| Crystal | Symmetry | Case | Method | Remark | Result |
|---|---|---|---|---|---|
| Pd2In | Pnma | averaged over orientations, single crystal with fully diffuse surfaces | PBEsol + a Boltzmann size-effect model | not checked against measurements; its bulk resistivity comes from a calculation that missed its lab check | resistivity of a 5 nm wide square wire at 295 K 47.0 micro-ohm cm; resistivity of a 10 nm wide square wire at 295 K 30.7 micro-ohm cm; resistivity of a 20 nm wide square wire at 295 K 22.3 micro-ohm cm; resistivity of a 50 nm wide square wire at 295 K 17.3 micro-ohm cm |
| ScPtGa | Pnma | (010) top surface, current in that plane and perpendicular to [100], single crystal with fully diffuse surfaces | r2SCAN + a Boltzmann size-effect model | not checked against measurements; its bulk resistivity comes from a calculation that missed its lab check | resistivity of a 5 nm wide square wire at 295 K 81.9 micro-ohm cm; resistivity of a 10 nm wide square wire at 295 K 61.5 micro-ohm cm; resistivity of a 20 nm wide square wire at 295 K 51.1 micro-ohm cm |